harmonic transition-state theory on r2SCAN+rVV10//rev-vdW-DF2 gives Si$_2$H$_6$* → SiH$_3$SiH$_2$* + H* over RuSi(110) in the CsCl structure type, Ru/Si-terminated, carrying 3.1 PF$_3$/nm² (slab cell with a surface area of 0.97 nm²) (remark: the same calculation in rev-vdW-DF2 missed its lab check on clean surfaces' barriers) a base-10 logarithm of the reaction probability per incident gas molecule at 300 °C, if not blocked by the layer of 0.0. harmonic transition-state theory on RPBE//rev-vdW-DF2 predicts that the reaction Al(CH3)3* → Al(CH3)2* + CH3* on Mo(321) precovered with 7.2 Cl per nm² (1.11 nm² cell) (remark: the layer rearranges into a higher form than its reference, and a lower one may exist; may be too fast, as any rise to the separated fragments isn't counted) has a base-10 logarithm of the reaction probability per incident gas molecule at 300 °C, if not blocked by the layer of -20.5. harmonic transition-state theory on r2SCAN+rVV10//rev-vdW-DF2 gives HI* dissociation to H* + I* on I-precovered (6.7 nm⁻²) Si-terminated Mo$_3$Si(110) (slab cell with a surface area of 1.35 nm²) (remark: the same calculation in rev-vdW-DF2 missed its lab check on clean surfaces' barriers; any barrier to entering the layer is left out) a base-10 logarithm of the reaction probability per incident gas molecule at 300 °C, if not blocked by the layer of -4.0. harmonic transition-state theory on RPBE//rev-vdW-DF2 gives the reaction SiH3CH3* → CH3* + SiH3* on Ni-terminated δ-Ni2Si(100) (axes b < a < c) precovered with 2.9 CH2CHCH2 per nm² (slab cell with a surface area of 1.05 nm²) (remark: the barrier may be too high, as the path starts above the reactants' lowest state; the layer rearranges into a higher form than its reference, and a lower one may exist; an earlier saddle may be higher) a base-10 logarithm of the reaction probability per incident gas molecule at 300 °C, if not blocked by the layer of -16.3. harmonic transition-state theory on optB88-vdW//rev-vdW-DF2 predicts that the reaction Ru(CH2CHCH2)2(cod)* → Ru(CH2CHCH2)(CH2CCH2)(cod)* + H* on Ru(0001) precovered with 7.5 CO per nm² (1.59 nm² cell, cod: 1,5-cyclooctadiene) (remark: the same calculation in rev-vdW-DF2 missed its lab check on clean surfaces' barriers; any barrier to entering the layer is left out; may be too fast, as any rise to the separated fragments isn't counted) has a base-10 logarithm of the reaction probability per incident gas molecule at 300 °C, if not blocked by the layer of 0.0. harmonic transition-state theory on r2SCAN+rVV10//rev-vdW-DF2 predicts that the reaction AlH3(N(CH3)3)* → AlH3* + N(CH3)3* on Ir(111) precovered with 2.5 Me-amd per nm² (1.61 nm² cell, Me-amd: N,N'-dimethylacetamidinate) (remark: the same calculation in rev-vdW-DF2 missed its lab check on clean surfaces' barriers; the barrier may be too high, as the path starts above the reactants' lowest state; may be too fast, as any rise to the separated fragments isn't counted) has a base-10 logarithm of the reaction probability per incident gas molecule at 300 °C, if not blocked by the layer of 0.0. harmonic transition-state theory on RPBE//rev-vdW-DF2 gives the elementary step SiH$_3$N(CH$_3$)$_2$* → SiH$_2$N(CH$_3$)$_2$* + H* on the Si termination of TaSi$_2$(10-12) at 6.5 nm⁻² I precoverage (slab cell with a surface area of 1.53 nm²) (remark: the surface itself rearranges; the search may have missed a lower arrangement of the layer; may be too fast, as any rise to the separated fragments isn't counted) a base-10 logarithm of the reaction probability per incident gas molecule at 300 °C, if not blocked by the layer of -36.1. harmonic transition-state theory on rev-vdW-DF2 gives the reaction Rh(Me-amd)(CO)2* → Rh(CO)2* + Me-amd* on Rh(111) precovered with 23.5 B per nm² (1.57 nm² cell, Me-amd: N,N'-dimethylacetamidinate) (remark: this method missed its lab check on clean surfaces' barriers; the layer has a lower arrangement that the search missed; the surface itself rearranges; the search may have missed a lower arrangement of the layer; DFT didn't follow the whole path; may be too fast, as any rise to the separated fragments isn't counted) a common logarithm of the reaction probability per molecule striking the surface from the gas at 300 °C of 0.0. harmonic transition-state theory on rev-vdW-DF2 predicts that the reaction Al(CH3)2Cl* → Al(CH3)Cl* + CH3* on Al/Sc-terminated Al3Sc(111) precovered with 5.2 I per nm² (1.16 nm² cell) (remark: this method missed its lab check on clean surfaces' barriers; the layer rearranges into a higher form than its reference, and a lower one may exist; any barrier to entering the layer is left out; may be too fast, as any rise to the separated fragments isn't counted) has a base-10 logarithm of the reaction probability per incident gas molecule at 300 °C, if not blocked by the layer of -5.4. harmonic transition-state theory on rev-vdW-DF2 gives WO$_2$Cl$_2$(ads) → WOCl$_2$(ads) + O(ads) on WSi$_2$(112) (tetragonal, Si termination, H precoverage 7.2 nm⁻²) (slab cell with a surface area of 1.24 nm²) (remark: this method missed its lab check on clean surfaces' barriers; may be too fast, as any rise to the separated fragments isn't counted) a base-10 logarithm of the reaction probability per incident gas molecule at 300 °C, if not blocked by the layer of 0.0. harmonic transition-state theory on RPBE//rev-vdW-DF2 gives dissociation of adsorbed MoCl$_5$ into MoCl$_4$* and Cl* on Si-terminated MoSi$_2$(112) (tetragonal phase) bearing 3.2 N(CH$_3$)$_2$ per nm² (slab cell with a surface area of 1.24 nm²) (remark: may be too fast, as any rise to the separated fragments isn't counted) a base-10 logarithm of the reaction probability per incident gas molecule at 300 °C, if not blocked by the layer of -11.8. harmonic transition-state theory on RPBE//rev-vdW-DF2 gives the reaction Co(Me-amd)2* → Co(CH3NC(CH2)NCH3)(Me-amd)* + H* on Si-terminated CoSi2(111) precovered with 2.7 N(CH3)2 per nm² (1.49 nm² cell, Me-amd: N,N'-dimethylacetamidinate) (remark: may be too fast, as any rise to the separated fragments isn't counted) a base-10 logarithm of the reaction probability per incident gas molecule at 300 °C, if not blocked by the layer of -25.8.